Calculated properties

Formula & Case & Method & Remark & Onset energy of the oxygen K-edge NEXAFS spectrum at the 0.25 Mb level [eV] & Center of gravity of the O K-edge absorption from 528 to 548 eV [eV] & O K-edge XANES peak energy (peak 1 of 3) [eV] & E$_{peak}$ (O K-edge XAS, 2nd of 3 peaks) [eV] & Energy position of peak 3 of 3 in the O K-edge absorption spectrum [eV] \\
\hline
amorphous In-Ga-Zn oxide (In:Ga:Zn = 5:1:3) & O atom (of a hydroxyl; neighbours Ga at 1.87 Å (which has 4 O), In at 2.18 Å (5 O); H at 0.990 Å; 0.99 Å from the defect) at interstitial H (charge +1; as a hydroxyl; nearest metals In at 2.5 Å, Ga at 2.5 Å, Zn at 2.9 Å, In at 2.9 Å and In at 3.1 Å), 1 eV broadening, energy scale calibrated to ZnO's measured peak & LAK with a full core hole on r2SCAN geometries & such values missed their lab check; a learned potential made the glass; includes a lasting rearrangement of the glass & 533.70 & 539.50 & 537.6 & 540.2 & 542.8 \\